At the DFT (r2SCAN) level, Si2N2O (Cmc21) (sinoite structure, axes c < b < a, in shear on (100) along [001], other stresses relaxed) shows a distance between the Si-O neighbours that the load stretches most (at 33.2% shear strain) of 1.697 Å, a distance between the Si-O neighbours that the load stretches most (at 34.1% shear strain) of 1.706 Å and a distance between the Si-O neighbours that the load stretches most (at 35% shear strain) of 1.721 Å.